Computed values

1. bare Cu(111), surface Cu atom (bonded to 9 Cu, and to Br of the adsorbate; level with the adsorbate-free surface's top heavy atom; one of 3 alike) beside reacted HBr (split into Br (on Cu) and H (on Cu)), coverage 1.14 per nm²: RPBE ΔSCF on r²SCAN+rVV10 geometries (remark: other products may be lower) core-level Cu 2p3/2 binding energy (from the Fermi level, calibrated to one measured line) 932.61 eV, core-level Cu 2p3/2 binding-energy shift (relative to the substrate's own line) -0.20 eV